DFT results

Task: estimate the r2SCAN result for monoclinic Rh<sub>5</sub>B<sub>2</sub> (No. 15).
Answer: reflectivity at 450 nm 60 %, reflectivity at 550 nm 63 %, reflectivity at 633 nm 67 % and reflectivity at 650 nm 68 %